formula, case, method, remark, result
hydroxylated (111) surface of bixbyite-type In2O3 with a bridging OH coverage of 3.4 nm⁻², "surface In atom (bonded to 5 O, and to O of the adsorbate; 1.4 Å below the adsorbate-free surface's top heavy atom; one of 2 alike) beside reacted HCOOH (split into CHO2 (on In) and H (on O)), θ = 0.56 nm⁻²", PBEsol ΔSCF on r²SCAN+rVV10 geometries, other products may be lower, In 3d5/2 binding energy shift relative to the substrate peak 0.26 eV
bare (110) face of InP, "surface In atom (bonded to 3 P, and to Cl of the adsorbate; 0.2 Å below the adsorbate-free surface's top heavy atom) beside reacted SiH2Cl2 (split into ClH2Si (on P) and Cl (on In)), θ = 0.68 nm⁻²", PBEsol ΔSCF on r²SCAN+rVV10 geometries, "its lab check passed, but had no case like this; other products may be lower", In 3d5/2 binding energy shift relative to the substrate peak 0.08 eV
gaseous indium tribromide (InBr3), "In atom (bonded to 3 Br), free gas-phase molecule", all-electron r²SCAN ΔSCF on r²SCAN+rVV10 geometries, "its lab check passed, but lacked some of these elements", "BE(In 3d5/2) − BE(In 3d5/2, In bonded to 3 C in gaseous InMe3) 2.43 eV"
"Br/Si(100)-(2×1) (1 ML, one Br per dimer atom)", "In atom (in C2H6In; bonded to 2 C, and to Br of the surface) of reacted InMe3 (split into C2H6BrIn (with Br from the slab, with no bond to the surface) and CH3 (on Si)), θ = 0.85 nm⁻²", r²SCAN ΔSCF on r²SCAN+rVV10 geometries, not checked against measurements; other products may be lower, "BE(In 3d5/2) − BE(In 3d5/2, In bonded to 3 C in gaseous InMe3) -0.60 eV; ΔBE_initial(In 3d5/2) vs. In bonded to 3 C in gaseous InMe3 0.76 eV; final-state part of the In 3d5/2 CLS vs. In bonded to 3 C in gas-phase trimethylindium -1.36 eV"
"SH- and H-passivated Ge(100)-2×1 (one of each per dimer, SH lining one side of the row and H the other)", "In atom (in C2H6In; bonded to 2 C, and to 2 S of the surface) of the adsorbed product of the step S-H* + InMe3 → S-InMe2* + CH4, θ = 0.78 nm⁻²", r²SCAN ΔSCF on r²SCAN+rVV10 geometries, not checked against measurements; the product may have lower forms, "BE(In 3d5/2) − BE(In 3d5/2, In bonded to 3 C in gaseous InMe3) -1.17 eV; ΔBE_initial(In 3d5/2) vs. In bonded to 3 C in gaseous InMe3 0.67 eV; final-state part of the In 3d5/2 CLS vs. In bonded to 3 C in gas-phase trimethylindium -1.84 eV"